DFT results

crystal & symmetry & system & method & remark & result \\
\hline
hexagonal La2O3 & - & point defect C(La), N↑ − N↓ equivalent to 2 μB at q = -3 and 1 μB at q = -4 & HSE06 & the same atoms are lower as another defect; the host also self-traps holes; such values missed their lab check & emission width at 0 K (hole capture at charge -4) 0.46 eV \\
beta-Ga2O3 & - & N(O)-Vac(Ga) associate, Ga site with 4 O neighbours at a mean 1.84 Å and O site with 3 Ga neighbours at a mean 1.87 Å, magnetic moment 1 μ_B at q = -1 and 0 μ_B at q = -2, metastable configuration at q = -2 & DD-r²SCAN & one charge is never the lowest (negative U); the host also self-traps holes; such values missed their lab check & emission width at 0 K (hole capture at charge -2) 0.53 eV \\
AlN & - & B(Al)-Vac(N) associate, N↑ − N↓ equivalent to 0 μB at q = +3 and 1 μB at q = +2 & HSE06 & such values missed their lab check & emission width at 0 K (electron capture at charge +3) 0.55 eV \\
m-HfO2 & - & S(O)-H(i) associate, on O bonded to 3 Hf at 2.08 Å on average, magnetization 1 μB per cell at charge 0 and 0 μB per cell at charge -1 & HISS & one charge is never the lowest (negative U); the host also self-traps holes; such values missed their lab check & emission width at 0 K (hole capture at charge -1) 0.51 eV \\
alpha-Al2O3 & R-3c, No. 167 & point defect Mo(i), N↑ − N↓ equivalent to 1 μB at q = +1 and 0 μB at q = 0 & HISS & such values missed their lab check & emission width at 0 K (electron capture at charge +1) 0.75 eV; emission width at 0 K (hole capture at charge 0) 0.76 eV \\
BN & F-43m & interstitial H, net spin 1 μB at charge 0 and 0 μB at charge -1, in a metastable form at charge 0 & r2SCAN & such values missed their lab check & emission width at 0 K (electron capture at charge 0) 0.54 eV; emission width at 0 K (hole capture at charge -1) 0.78 eV \\
GaP & - & point defect Ti(Ga), N↑ − N↓ equivalent to 0 μB at q = +1 and 1 μB at q = 0 & DD-r²SCAN & such values missed their lab check & emission width at 0 K (electron capture at charge +1) 0.16 eV; emission width at 0 K (hole capture at charge 0) 0.16 eV \\
wurtzite GaN & P63mc & Cd on Ga's site next to a vacancy of Ga, net spin 0 μB at charge 0 and 1 μB at charge -1, in a metastable form at charge -1 & HISS & the same atoms are lower as another defect; a lower electronic state was found; such values missed their lab check & emission width at 0 K (electron capture at charge 0) 0.48 eV; emission width at 0 K (hole capture at charge -1) 0.48 eV \\
monoclinic ZrO2 & - & point defect Tc(Zr), N↑ − N↓ equivalent to 1 μB at q = -2 and 2 μB at q = -3 & HSE06 & the spin is unsure; a lower electronic state was found; one charge is never the lowest (negative U); one vibration describes it poorly; the host also self-traps holes; such values missed their lab check & emission width at 0 K (hole capture at charge -3) 0.42 eV \\
4H-SiC & P63mc & interstitial Ru, net spin 0 μB at charge +2 and 1 μB at charge +1 & HISS & such values missed their lab check & emission width at 0 K (electron capture at charge +2) 0.34 eV; emission width at 0 K (hole capture at charge +1) 0.45 eV \\
cubic diamond (C) & - & point defect N(C), N↑ − N↓ equivalent to 1 μB at q = 0 and 0 μB at q = -1 & r2SCAN & such values missed their lab check & emission width at 0 K (hole capture at charge -1) 0.35 eV \\
ZrHfO4 & Pc, No. 7 & point defect N(O), O site, CN = 2 Hf + 2 Zr, ⟨d⟩ = 2.19 Å, M = 1 μB (q = 0) and 0 μB (q = -1), metastable geometry for q = 0 & DD-r²SCAN & one charge is never the lowest (negative U); the host also self-traps holes; such values missed their lab check & emission width at 0 K (hole capture at charge -1) 0.51 eV \\
InGaZnO4 & P2/m & Li on Zn's site next to N on O's site, with its cations ordered, on the O site with 2 Ga + 2 Zn neighbours at a mean 2.03 Å, net spin 0 μB at charge 0 and 1 μB at charge -1, in a metastable form at charge 0 & DD-r²SCAN & one charge is never the lowest (negative U); a lower electronic state was found; such values missed their lab check & emission width at 0 K (electron capture at charge 0) 0.48 eV \\
tetragonal HfSiO4 & I41/amd, No. 141 & point defect Mn(Hf), N↑ − N↓ equivalent to 3 μB at q = 0 and 4 μB at q = -1 & DD-r²SCAN & such values missed their lab check & emission width at 0 K (electron capture at charge 0) 0.67 eV \\
rutile TiO2 & P42/mnm & Pd on Ti's site, net spin 0 μB at charge 0 and 1 μB at charge -1 & HISS & depends on the cell's size; such values missed their lab check & emission width at 0 K (electron capture at charge 0) 0.64 eV \\
α-quartz SiO2 & P3221, No. 154 & point defect Tc(Si), N↑ − N↓ equivalent to 3 μB at q = -2 and 4 μB at q = -3, higher-lying local minimum at q = -2 & r2SCAN & an unsure charge correction; such values missed their lab check & emission width at 0 K (hole capture at charge -3) 0.59 eV \\